crystal	space group	system	functional	remark	result
NiTi4Si	P4/mcc	neutral Va_Ni defect, nickel-rich environment	DFT-r2SCAN	-	formation energy 2.22 eV
In7PdAg8Te8Se8	C2	-	r2SCAN+rVV10	the magnetic order is undecided	total magnetic moment per atom 0.00 Bohr magnetons per atom
Ga3Co2La3(001)	C2/m	without spin polarization	DFT-r2SCAN	-	surface formation energy 0.91 J/m^2
GeSi53	F-43m	-	DFT-HSE06	-	ρ_calc 2.38 g/cc; energy relative to competing phases 1 meV/atom